Computed values

Within hybrid DFT (HSE06), a Bi-for-Sn substitution (Bi_Sn) in orthorhombic SnSi5C6 (space group Pmm2) (1 out of 6) is found to have a computed width of the largest electronic gap close to EF of 1.594 eV and a computed gap between the highest occupied and lowest unoccupied levels of 0.000 eV.